{"formula": "V4CoPt5", "sg": "Pmmm", "xc": "r2SCAN", "vanadium 3d density of states at the Fermi energy per eV per vanadium atom": 1.09, "cobalt 3d density of states at the Fermi energy per eV per cobalt atom": 0.68, "platinum 5d density of states at the Fermi energy per eV per platinum atom": 0.23}
{"formula": "cubic Fe3NPd", "sg": "Pm-3m", "xc": "r2SCAN", "iron 3d density of states at the Fermi energy per eV per iron atom": 0.90, "palladium 4d density of states at the Fermi energy per eV per palladium atom": 0.28, "nitrogen 2p density of states at the Fermi energy per eV per nitrogen atom": 0.10}